Formula; System; Functional; Remark; Result
CH3NH2 bound to the Si-terminated (210) face of TiSi (unit cell with b < c < a); -; r2SCAN+rVV10//rev-vdW-DF2; the same calculation in rev-vdW-DF2 missed its lab check; "adsorption energy ΔE_ads (exothermic negative) -1.47 eV; formation energy referenced to gas-phase CH4, NH3 and H2 -0.32 eV"
SiH4 adsorbed on the α-cristobalite SiO2 (101) surface (4.9 single silanols nm⁻²); coverage 0.61 per nm², intact; RPA@PBEsol//r2SCAN+rVV10; not checked against measurements; adsorbate binding energy Eb (more negative = stronger binding) -0.15 eV
O-precovered Ir(111) (5.0 O per nm²) with adsorbed IrH(PF3)4; 1.61 nm² cell; RPBE//rev-vdW-DF2; the same calculation in rev-vdW-DF2 missed its lab check on clean surfaces; adsorption energy ΔE_ads (exothermic negative) 0.45 eV
SiMe3Cl adsorbed on aminated monoclinic HfO2(001), with 3.8 bridging NH2 and 3.8 bridging OH per nm²; coverage 0.95 per nm², intact; rev-vdW-DF2//r2SCAN+rVV10; "not checked against measurements; the surface is metastable, as it has a lower form; at best metastable, as a reacted form is lower in r2SCAN+rVV10"; adsorbate binding energy Eb (more negative = stronger binding) -0.43 eV